| crystal | symmetry | system | observed | functional | remark | result |
|---|---|---|---|---|---|---|
| MgPtTe | F-43m | - | - | optB88-vdW | - | density of states within about 0.4 eV of the Fermi energy 0.168 states/eV per atom |
| La2BiTe(11-20) | R-3m | 4.6 Å film | - | DFT-r2SCAN | - | calculated Eg 0.00 eV |
| MgV4AlC2(11-20) | P-6m2 | 7.3 Å film | - | EV93 | - | density of states within about 0.2 eV of the Fermi energy 0.792 states/eV per atom |
| TaNbMoP3(010) | Amm2 | 4.9 Å film | - | DFT-PBEsol | doubtful: the cells may differ in a second way, such as a distortion that only some of them made, so their differences needn't come from the stated change | WF 4.47 eV |
| TaRh7 | Fm-3m | neutral Ta-on-Rh antisite (next to 12 Rh), 32-atom cell | - | DFT-HSE06 | - | density of states within about 0.4 eV of the Fermi energy 0.719 states/eV per atom |
| Zr2Sn2FeNi | P4212 | - | - | PET-OMat-S (machine-learned potential) | - | C44 56.66 GPa; maximum zone-centre phonon frequency ω_max of the modelled cell 268.1 1/cm; isotropic Poisson ratio (VRH) 0.277; longitudinal wave speed cL in a polycrystal 4.874 km s⁻¹; transverse elastic wave velocity in the polycrystal 2.707 km s⁻¹; ΘD (elastic) 341.8 K |
| MgCu5O8 | I-4m2 | - | - | N12 | not the ground state | density of states within about 0.4 eV of the Fermi energy 1.071 states/eV per atom; largest on-site spin moment 0.000 μB |
| A15 Ti3Ir | Pm-3n | Mo substituting for Ir, 1 in 8 | - | MS1 | - | density of states within about 0.4 eV of the Fermi energy 1.304 states/eV per atom |
| Nb4AlC2P | P-6m2 | neutral C-on-P antisite, 32-atom cell | - | r²SCAN+SOC | - | density of states within about 0.4 eV of the Fermi energy 0.372 states/eV per atom |
| SrPb2F6(001) | Immm | 12.4 Å film | - | DFT-HSE06 | - | electron affinity 1.62 eV |
| In4Ga2PAs5 | Pmm2 | neutral In vacancy (site 3 of 4), 24-atom cell, from the pure elements | - | DFT-HSE06 | doubtful: it includes the strain energy of another functional's geometry | E_form 4.31 eV |
| wurtz-kesterite Cu2ZnSiS4 | - | Sb atom occupying a Si lattice site, 1 in 4 | - | DFT-r2SCAN | - | net magnetic moment of the simulation cell (spin only) 1 μB; largest on-site spin moment 0.139 μB |
| LiNbIrAl(110) | F-43m | 10.8 Å film | - | r²SCAN+SOC | - | WF 3.64 eV |
| ordered ZnSe0.5Te0.5 | P3m1 | - | ZnSe0.5Te0.5 (alloy, F-43m): band gap 2.3 eV | r²SCAN0 | - | calculated largest gap near EF 2.398 eV; calculated energy gap between occupied and unoccupied states 2.398 eV |
| Mn2Fe5 | P-1 | - | - | DFT-r2SCAN | - | E_form 0.11 eV atom⁻¹ |
| Rb2LiCrBr6 | P-3m1 | - | - | HISS | - | calculated Eg 3.53 eV |
| LaPdSi | P63/mmc | Al atom occupying a Si lattice site, 1 in 8 | - | optPBE-vdW | - | density of states within about 0.4 eV of the Fermi energy 0.802 states/eV per atom |
| HoFe3BC | P63/mmc | - | - | DFT-HSE06 | - | net magnetic moment μ 1.66 μ_B/atom |
| Y2Pt2Sn3 | P-1 | - | - | DFT-r2SCAN | - | mean atomic volume 22.5 Å³/atom |
| ordered Ga0.8Al0.2As(010) | Cm | 4.0 Å film | - | r²SCAN+D3(BJ) | doubtful: it includes the strain energy of another functional's geometry | surface energy 0.72 J m⁻² |
| tetragonal YSi2 | - | Cd atom occupying a Si lattice site, 1 in 20 | - | r²SCAN+D3(BJ)-ATM | - | energy of substitution 0.09 eV |
| Ca3SeC3 | P-6m2 | - | - | DFT-r2SCAN | - | mean atomic volume 19.0 Å³/atom |
| Y2IrIn(110) | P4/mmm | 7.3 Å film | - | DFT-r2SCAN | - | nearest-neighbor distance averaged over all atoms 2.988 angstrom; z_max − z_min of the slab's atomic positions 5.025 angstrom; separation of the closest pair of atoms 2.769 angstrom |
| ordered AlTe0.5Se0.5 | P3m1 | Cd atom occupying an Al lattice site (site 2 of 4), 1 in 16 | - | PBEsol+D3(BJ) | doubtful: it includes the strain energy of another functional's geometry | energy of substitution 0.64 eV |
| Cs2PdH4 | P42/mnm | - | - | DFT-HSE06 | - | calculated minimum direct band gap 4.173 eV |
| Au2GeSb | R-3m | - | - | HISS | - | density of states within about 0.2 eV of the Fermi energy 0.353 states/eV per atom; mean magnitude of the group velocity on the Fermi surface 12.25 10⁵ m/s |
| 6H-PbI2 | - | 2D slab, 1 layer | - | DFT (LDA) | - | electron affinity 4.20 eV |
| MgZn4S3Te2(11-20) | R3m | 8.0 Å film | - | PET-OMAD-S (machine-learned potential) | - | surface energy 0.21 J m⁻² |
| GeBi2Sb2Te7 | P-3m1 | neutral Te self-interstitial, 36-atom cell, from the pure elements | - | rVV10 | doubtful | E_form 1.78 eV |
| Ag4Cd2SiGeS8 | Pm | - | - | CAM-B3LYP | - | threshold energy for strong absorption (10 per micrometer) 5.692 eV; 589 nm reflectivity 12.58 %; refractive index at 589 nm 2.099; Im(ñ) at 589 nm 0.000; refractive index at 193 nm 2.690; Im(ñ) at 193 nm 0.327 |
| Mo4GaGeC2 | P-6m2 | - | - | DFT-PBEsol | - | C33 332.3 GPa; C44 129.9 GPa; isotropic Poisson ratio (VRH) 0.300; longitudinal wave speed cL in a polycrystal 6.338 km s⁻¹; transverse elastic wave velocity in the polycrystal 3.385 km s⁻¹; ΘD (elastic) 478.2 K |
| Cs4TlCl5 | I4 | - | - | DFT-r2SCAN | doubtful | directional harmonic mean hole mass ⟨1/mh*⟩⁻¹ 2.238 m_e |